We ran PBEsol on Na3As-type Rb₃Sb (ε_biax = +2.4% in the (0001) plane, all other strains zero) and found that its mean distance to the nearest neighbour is 3.689 Å, its shortest distance from Sb to its first shell of neighbours is 3.680 Å and its longest distance from Sb to its first shell of neighbours is 4.168 Å.

When CoCuAl₂ (#160) (biaxial ε∥ = +3%, (101̄0) plane) is calculated with EAM (force field), the volume is 14.4 Å³ per atom.